Calculated properties

Formula	Space group	Case	Functional	Result
Ga2In4P5As	P3m1	+4.5% uniaxial strain along [1-100], other dimensions held	GFN1-xTB (tight binding)	total energy per atom referenced to zero strain 15.61 meV/atom; uniaxial stress σ (positive in tension) 4.316 GPa
InAg4Au	Cmmm	-	PET-OMat-S (machine-learned potential)	volume 19 Å3/atom
Na2CN2	C2/m	-	HSE06	a 5.020 Å; lattice parameter b 4.989 Å; c-axis length 5.617 Å; crystal density 2.174 g cm⁻³; avg. NN distance rNN 1.701 Å; conventional-cell β 110.9 deg
SnOs2Zr	Fm-3m	-	LDA	shear modulus (VRH average) 120.0 GPa; Hill-averaged Young's modulus 309.9 GPa; C11 394.3 GPa; C12 173.7 GPa; C44 126.9 GPa